Simulation summary

orthorhombic Ni3Pt3Al2 in #69 by WC (remark: doubtful: it includes the strain energy of another functional's geometry) -> energy of mixing from Ni3Al and Pt3Al in the Pm-3m structure -37.69 meV/atom